r2SCAN+rVV10//rev-vdW-DF2 gives splitting of chemisorbed Ru(PF3) into a ruthenium adatom and adsorbed PF3 on Ru(0001) (remark: the same calculation in rev-vdW-DF2 missed its lab check; a bond is so stretched that an adsorbate may be little more than its pieces; a ligand is bound by another atom than usual) an activation energy from the adsorbed reactant of 0.52 eV.

r2SCAN+rVV10 predicts that Se-site Br in free-standing GaSe single layer (remark: such values missed their lab check) has a (+/0) defect level above the top of the valence band of 1.66 eV, a (+/0) defect level below the bottom of the conduction band of 0.93 eV, a charge-state transition energy E(+1/0) on the absolute vacuum scale of -4.43 eV, a (0/−) defect level above the top of the valence band of 1.92 eV, a (0/−) defect level below the bottom of the conduction band of 0.67 eV and a charge-state transition energy E(0/-1) on the absolute vacuum scale of -4.16 eV.

collision-limit rate theory on ωB97M-V//ωB97X-D3(BJ) predicts that the reaction of AlCl3 with H2O2 to form Al(OOH)Cl2 and HCl in the gas phase (remark: this method missed its lab check on rates; no saddle was found, and the real rate may be far lower; a second search found a slower path, over a saddle) has a base-10 logarithm of an upper bound on the probability of reaction per collision (100 °C, high-pressure limit) of -1.0, a base-10 logarithm of an upper bound on the probability of reaction per collision (200 °C, high-pressure limit) of -0.9, a base-10 logarithm of an upper bound on the probability of reaction per collision (300 °C, high-pressure limit) of -0.8 and a base-10 logarithm of an upper bound on the probability of reaction per collision (400 °C, high-pressure limit) of -0.8.

r2SCAN+rVV10 predicts that a Na_i center in orthorhombic germanium selenide (remark: this charge state isn't settled) has a distance between Na and its nearest neighbor Se in the +1 charge state of 2.61 Å.